{"compound": "the third transition state in the aqueous cleavage of the Si-Si bond of Si(SiH3)3-SiH3 (a cluster model of silicon) by OH⁻ with N(CH3)4⁺", "system": "3 further explicit waters, etchant at 1 mol/L, its parts already together, associative path; at this point: H transfer", "method": "B3LYP-D4/C-PCM", "Si–Si distance to the leaving group [Å]": 4.067, "absolute value of the imaginary frequency [cm⁻¹]": 772}
{"compound": "first transition state in the aqueous cleavage of the Si-Si bond of SiF-Si at a corner of a ten-atom cage cut from silicon and capped with H, as on a (111) face (a cluster model of silicon) by water (helped by H3PO4)", "system": "3 further explicit waters, etchant at 1 mol/L, associative path; at this point: Si-O forms", "method": "B3LYP-D4/C-PCM", "Si–Si distance to the leaving group [Å]": 2.408, "absolute value of the imaginary frequency [cm⁻¹]": 46, "Si-O distance (forming bond) [Å]": 1.920, "angle between the forming bond and the leaving-group bond [°]": 84}
{"compound": "second transition state in the aqueous cleavage of the Si-Si bond of Si(OH)F-Si on an edge of a ten-atom cage cut from silicon and capped with H, as on a (100) face (a cluster model of silicon) by HF2⁻ with NH4⁺", "system": "3 further explicit waters, etchant at 1 mol/L, its parts already together, associative path; at this point: Si-Si breaks", "method": "B3LYP-D4/C-PCM", "Si–Si distance to the leaving group [Å]": 3.419, "absolute value of the imaginary frequency [cm⁻¹]": 51}
{"compound": "first intermediate in the aqueous oxidation of the Si-Si bond of Si(OH)3-SiH2PH2 (a cluster model of phosphorus-doped silicon) by H2O2", "system": "3 further explicit waters, etchant at 1 mol/L, multistep oxidation; at this point: adduct", "method": "B3LYP-D4/C-PCM", "Si–Si distance to the leaving group [Å]": 2.375}